According to r2SCAN with spin–orbit coupling, hole carriers in Mg$_{4}$Se$_{3}$S (R3m, rhombohedral) has a Seebeck coefficient at 900 K (doping 1e+18 per cm³) of 739 μV/K, a Seebeck coefficient at 900 K (doping 1e+19 per cm³) of 541 μV/K, a Seebeck coefficient at 900 K (doping 1e+20 per cm³) of 348 μV/K and a Seebeck coefficient at 900 K (doping 1e+21 per cm³) of 186 μV/K. At the r2SCAN+rVV10 and r2SCAN level, BaAg$_{2}$SiSe$_{2}$S$_{2}$ (C2, monoclinic) (remark: signs depend on the cell's orientation) shows a piezoelectric stress coefficient (e14) of -0.04 C/m², a piezoelectric stress coefficient (e16) of 0.03 C/m², a piezoelectric stress coefficient (e21) of 0.09 C/m², a piezoelectric stress coefficient (e22) of 0.00 C/m², a piezoelectric stress coefficient (e23) of -0.17 C/m² and a piezoelectric stress coefficient (e25) of -0.13 C/m².